With r2SCAN+rVV10 with HSE06 band edges, we obtain for Fe incorporated on the Bi sublattice in rhombohedral bismuth telluride (R-3m, rhombohedral) (best-case growth conditions for incorporation, μ_Fe = -0.1 eV and μ_Bi = -0.52 eV with the elemental standard states as zero) (remark: not converged with the cell's size; not checked against measurements) a charge-state +1 formation energy (E_F at the VB maximum) of 0.75 eV and a charge-state 0 formation energy (E_F at the VB maximum) of 0.63 eV.

With r2SCAN with HSE06 band edges, we obtain for interstitial As in ordered Mg0.25Zn0.75Se (P-43m, cubic) (alloy with ordered site occupancies, growth conditions best suited to forming the defect, μ_As − μ_As(elemental) = 0 eV) (remark: a lower state may be missing; an unsure finite-size correction; not checked against measurements) a charge-state +4 formation energy (E_F at the VB maximum) of 1.39 eV.

Calculations on Er incorporated on the Ti sublattice in rhombohedral barium titanate (Δμ_Er = 0 eV, Δμ_Ti = 0 eV, relative to the elemental phases) with r2SCAN with HSE06 band edges (remark: the guest's 4f shell is frozen; not checked against measurements) yield a charge-state +1 formation energy (E_F at the VB maximum) of 1.86 eV, a charge-state -1 formation energy (E_F at the VB maximum) of 2.84 eV and a defect formation energy E^f for a mid-gap Fermi level of 0.86 eV.

With r2SCAN+rVV10 with HSE06 band edges, we obtain for interstitial Li in wurtzite CdSe (P63mc) (in the growth that favours it most, with chemical potentials relative to the elements of -1.41 eV for Li) (remark: a lower state may be missing; not checked against measurements) a charge-state +1 formation energy (E_F at the VB maximum) of -0.93 eV and a defect formation energy E^f for a mid-gap Fermi level of -0.14 eV.

Calculations on La on Zr's site in ZrSiO4 (I41/amd) (in the growth that favours it most, with chemical potentials relative to the elements of -8.22 eV for La and -9.04 eV for Zr) with r2SCAN with HSE06 band edges + a polaron self-interaction correction (remark: not checked against measurements) yield a charge-state 0 formation energy (E_F at the VB maximum) of 3.48 eV.

Calculations on Ag incorporated on the Nb sublattice in ferroelectric lithium niobate (R3c, rhombohedral) (best-case growth conditions for incorporation, μ_Ag = 0 eV and μ_Nb = -7.72 eV with the elemental standard states as zero) with r2SCAN with HSE06 band edges (remark: not checked against measurements) yield a charge-state +5 formation energy (E_F at the VB maximum) of 0.39 eV, a charge-state +4 formation energy (E_F at the VB maximum) of 0.81 eV, a charge-state +3 formation energy (E_F at the VB maximum) of 1.79 eV, a charge-state +2 formation energy (E_F at the VB maximum) of 2.97 eV, a charge-state +1 formation energy (E_F at the VB maximum) of 4.03 eV and a charge-state 0 formation energy (E_F at the VB maximum) of 5.08 eV.

With r2SCAN with HSE06 band edges, we obtain for Te incorporated on the P sublattice in zinc blende boron phosphide (best-case growth conditions for incorporation, μ_Te = 0 eV and μ_P = -0.7 eV with the elemental standard states as zero) (remark: not checked against measurements) a charge-state +1 formation energy (E_F at the VB maximum) of 1.62 eV and a defect formation energy E^f for a mid-gap Fermi level of 2.60 eV.

With r2SCAN with HSE06 band edges, we obtain for Cr on Bi's site in Aurivillius-phase SrBi2Ta2O9 (Cmc21) (in the growth that favours it most, with chemical potentials relative to the elements of -4.26 eV for Cr and -1.5 eV for Bi) (remark: not checked against measurements) a charge-state +3 formation energy (E_F at the VB maximum) of -3.96 eV, a charge-state +2 formation energy (E_F at the VB maximum) of -1.95 eV, a charge-state +1 formation energy (E_F at the VB maximum) of -0.19 eV, a charge-state 0 formation energy (E_F at the VB maximum) of 1.69 eV, a charge-state -1 formation energy (E_F at the VB maximum) of 4.82 eV and a defect formation energy E^f for a mid-gap Fermi level of 1.69 eV.

Calculations on Ta incorporated on the Si sublattice in β-silicon nitride (best-case growth conditions for incorporation, μ_Ta = -1.67 eV and μ_Si = -1.6 eV with the elemental standard states as zero) with r2SCAN with HSE06 band edges (remark: the defect may not keep this charge in a larger cell; an unsure finite-size correction; not checked against measurements) yield a charge-state -5 formation energy (E_F at the VB maximum) of 28.97 eV.

Calculations on interstitial P in ordered ZnSe0.25S0.75 (P-43m, cubic) (alloy with ordered site occupancies, growth conditions best suited to forming the defect, μ_P − μ_P(elemental) = 0 eV) with r2SCAN with HSE06 band edges (remark: a lower state may be missing; an unsure finite-size correction; not checked against measurements) yield a charge-state +5 formation energy (E_F at the VB maximum) of 2.15 eV and a charge-state +3 formation energy (E_F at the VB maximum) of 1.46 eV.

With r2SCAN with HSE06 band edges, we obtain for K on Pb's site in PbZrO3 (Pbam) (on the 4h site with 8 O neighbours at a mean 2.73 Å, in the growth that favours it most, with chemical potentials relative to the elements of -2.17 eV for K and -1.39 eV for Pb) (remark: not checked against measurements) a charge-state +1 formation energy (E_F at the VB maximum) of 0.27 eV, a charge-state -1 formation energy (E_F at the VB maximum) of 1.15 eV and a defect formation energy E^f for a mid-gap Fermi level of -0.78 eV.

With r2SCAN with HSE06 band edges, we obtain for Pd on Al's site in luzonite Ga3AlAs4 (P-43m) (an ordered alloy, in the growth that favours it most, with chemical potentials relative to the elements of -0.75 eV for Pd and -1.11 eV for Al) (remark: the defect may not keep this charge in a larger cell; not checked against measurements) a charge-state +3 formation energy (E_F at the VB maximum) of 2.40 eV.

With r2SCAN+rVV10 with HSE06 band edges, we obtain for Re incorporated on the As sublattice in arsenic triselenide (As2Se3) (C2/m, monoclinic) (4i site, CN = 6 (Se), average bond length 2.68 Å, under Δμ_Re = 0 eV and Δμ_As = 0 eV vs. the elements) (remark: not checked against measurements) a charge-state +2 formation energy (E_F at the VB maximum) of -0.44 eV, a charge-state +1 formation energy (E_F at the VB maximum) of -0.23 eV, a charge-state 0 formation energy (E_F at the VB maximum) of 0.61 eV, a charge-state -1 formation energy (E_F at the VB maximum) of 1.38 eV and a defect formation energy E^f for a mid-gap Fermi level of 0.30 eV.

With r2SCAN+rVV10 with HSE06 band edges, we obtain for interstitial Au in rock salt lead selenide (dopant-favourable growth limit, μ_Au − μ_Au(elemental) = 0 eV) (remark: a lower state may be missing; not checked against measurements) a charge-state +1 formation energy (E_F at the VB maximum) of 0.99 eV, a charge-state -1 formation energy (E_F at the VB maximum) of 2.88 eV and a defect formation energy E^f for a mid-gap Fermi level of 1.35 eV.

With r2SCAN with HSE06 band edges, we obtain for Se incorporated on the N sublattice in ordered Sc0.125Al0.875N (Cm, monoclinic) (ordered alloy, 2a site coordinated by 4 Al at an average distance of 1.94 Å, under the growth conditions most favorable for this defect, Δμ_Se = -2.47 eV and Δμ_N = -3.05 eV relative to the elemental phases) (remark: the host itself is unstable; the chemical potentials are unsure; not converged with the cell's size; not checked against measurements) a charge-state +1 formation energy (E_F at the VB maximum) of -0.93 eV, a charge-state -1 formation energy (E_F at the VB maximum) of 9.89 eV and a defect formation energy E^f for a mid-gap Fermi level of 1.74 eV.

Calculations on Bi incorporated on the Se sublattice in ordered GeSe0.75S0.25 (P-1, triclinic) (ordered alloy, 3-fold Ge-coordinated 2i site, mean neighbor distance 2.57 Å, growth limit where the defect forms most readily, μ − μ(element) = -0.37 eV for Bi and -0.48 eV for Se) with r2SCAN+rVV10 with HSE06 band edges (remark: not checked against measurements) yield a charge-state +3 formation energy (E_F at the VB maximum) of 2.13 eV, a charge-state 0 formation energy (E_F at the VB maximum) of 2.01 eV, a charge-state -1 formation energy (E_F at the VB maximum) of 2.33 eV and a defect formation energy E^f for a mid-gap Fermi level of 1.60 eV.

With r2SCAN+rVV10 with HSE06 band edges, we obtain for interstitial Ru in zinc blende indium antimonide (dopant-favourable growth limit, μ_Ru − μ_Ru(elemental) = -0.41 eV) (remark: an unsure finite-size correction; a lower state may be missing; the guest may have taken a host atom's site; not checked against measurements) a charge-state +2 formation energy (E_F at the VB maximum) of 2.57 eV.

Calculations on interstitial Ni in rhombohedral lanthanum aluminate (R-3c, rhombohedral) (dopant-favourable growth limit, μ_Ni − μ_Ni(elemental) = 0 eV) with r2SCAN with HSE06 band edges (remark: a lower state may be missing; not checked against measurements) yield a charge-state +2 formation energy (E_F at the VB maximum) of -1.03 eV, a charge-state +1 formation energy (E_F at the VB maximum) of 1.53 eV, a charge-state 0 formation energy (E_F at the VB maximum) of 6.05 eV and a defect formation energy E^f for a mid-gap Fermi level of 4.19 eV.

Calculations on As incorporated on the O sublattice in ordered PbZr0.5Ti0.5O3 (R3m, rhombohedral) (Wyckoff site 9b, coordinated by 1 Zr, 1 Ti and 1 Pb at an average distance of 2.19 Å, chemical potentials set to those of the pure elements) with HSE06 (remark: an unsure finite-size correction; not checked against measurements) yield a charge-state +7 formation energy (E_F at the VB maximum) of -6.71 eV.

With r2SCAN with HSE06 band edges, we obtain for Sr incorporated on the Al sublattice in ordered In0.5Al0.5P (P-4m2, tetragonal) (best-case growth conditions for incorporation, μ_Sr = -2.39 eV and μ_Al = -1.25 eV with the elemental standard states as zero) (remark: not converged with the cell's size; not checked against measurements) a charge-state 0 formation energy (E_F at the VB maximum) of 2.67 eV, a charge-state -1 formation energy (E_F at the VB maximum) of 3.18 eV and a defect formation energy E^f for a mid-gap Fermi level of 2.05 eV.

Calculations on Sc on Hf's site in HfO2 (P42/nmc) (with the pure elements as reservoirs) with HSE06 (remark: a hybrid suits this metal reservoir poorly; not checked against measurements) yield a charge-state +1 formation energy (E_F at the VB maximum) of 0.61 eV.

Calculations on Er on Al's site in Ga3AlP4 (P-43m) (an ordered alloy, in the growth that favours it most, with chemical potentials relative to the elements of -2.61 eV for Er and -0.44 eV for Al) with r2SCAN with HSE06 band edges (remark: the defect may not keep this charge in a larger cell; the guest's 4f shell is frozen; not checked against measurements) yield a charge-state +1 formation energy (E_F at the VB maximum) of 2.94 eV, a charge-state -1 formation energy (E_F at the VB maximum) of 4.99 eV and a charge-state -2 formation energy (E_F at the VB maximum) of 7.74 eV.

Calculations on Ca incorporated on the In sublattice in ordered In0.75Al0.25As (P-43m, cubic) (atomically ordered alloy, growth limit most favourable to defect formation, calcium and indium chemical potentials of -2.58 and -0.67 eV, respectively, measured from the elements) with r2SCAN+rVV10 with HSE06 band edges (remark: the defect may not keep this charge in a larger cell; not checked against measurements) yield a charge-state +1 formation energy (E_F at the VB maximum) of 2.56 eV.

Calculations on interstitial Pt in zinc blende ZnS (dopant-favourable growth limit, μ_Pt − μ_Pt(elemental) = -0.2 eV) with r2SCAN with HSE06 band edges (remark: a lower state may be missing; the defect may not keep this charge in a larger cell; an unsure finite-size correction; not checked against measurements) yield a charge-state +3 formation energy (E_F at the VB maximum) of 1.98 eV.